At the rev-vdW-DF2 level, gaseous Zr2(thd)2(OiPr)6 (from the crystal with space group P-1, 1 formula unit per primitive cell, an ordered model of a disordered crystal) shows a lowest harmonic frequency of 10 cm-1.